Calculations on Al diffusion along the coincidence interface of Mo(110) with Ta-terminated WC-type TaN(0001) (matched at 15:14 surface cells, rotated by 0.4°, TaN strained by 1.4% and -0.7%) with PBEsol (remark: the same calculation in r2SCAN missed its lab check; an idealized interface) yield an activation energy for migration of the Al–vacancy pair on Mo sites along [-111] of 1.84 eV and an activation energy for migration of the Al–vacancy pair on Mo sites along [1-12] of 1.50 eV.
Calculations on Al diffusion along the Σ11 (113)[1-10] symmetric tilt grain boundary in bcc Mo with PBEsol (remark: the same calculation in r2SCAN missed its lab check) yield an activation energy for migration of the Al–vacancy pair on Mo sites along [1-10] of 1.62 eV, an activation energy for migration of the Al–vacancy pair on Mo sites along [33-2] of 1.82 eV, an Em(Al_i) along [1-10], interstitial or interstitialcy of 0.90 eV and an Em(Al_i) along [33-2], interstitial or interstitialcy of 1.92 eV.